Calculated properties

Within r2SCAN+rVV10 on rescaled PBEsol geometries, the solute W on the (100) surface of Cu in Fm-3m (unreconstructed, with the step along [011], on the vicinal (9 -1 1) surface with terraces 11.4 Å wide, one W per 7.6 Å of step, with W in place of a top-layer Cu atom in the terrace's middle) (remark: relaxed with another moment than this method's) is found to have a local magnetic moment on W of 1.4 μ_B.